DFT results

cubic Rh<sub>7</sub>In (Fm-3m, no. 225), neutral Vac<sub>In</sub>, in the indium-rich limit, using a cell of 32 atoms; HSE06 hybrid DFT (remark: doubtful: it includes the strain energy of another functional's geometry); formation energy 3.2 eV
orthorhombic AgCu<sub>6</sub>(100) surface (Immm, no. 71), 5.3 Å thick film; DFT (PBEsol); work function 4.5 eV
orthorhombic Ca<sub>2</sub>SnO<sub>4</sub> (dicalcium stannate) (Pbam, no. 55), Te<sub>Ca</sub>, 1 out of 8; r2SCAN meta-GGA; substitution energy 6.9 eV
Zr3V3C (Fd-3m), Si substituting for C, 1 in 4; r2SCAN meta-GGA; substitution energy 1.8 eV
cubic LaYRu<sub>4</sub> (F-43m, no. 216), Pt<sub>Ru</sub>, 1 out of 16; r2SCAN meta-GGA; substitution energy -1.8 eV
tetragonal Ta<sub>5</sub>Mn<sub>4</sub>Rh(101) surface (P4/mmm, no. 123), 11.8 Å thick film; r²SCAN+rVV10; density of states within about 0.2 eV of the Fermi level 0.574 states/eV per atom; spin polarisation near the Fermi level -2.57 %; largest spin moment on one atom 4.081 μB
Cs2NaTiBr6 (Fm-3m), (110) surface, 11.5 Å film; r2SCAN meta-GGA; largest spin moment on one atom 0.932 μB
NbV<sub>6</sub>Mo<sub>2</sub>, film, in (001) orientation,, film thickness ~9 Å, plane indexed on the ordered lattice; r2SCAN meta-GGA; work function 3.7 eV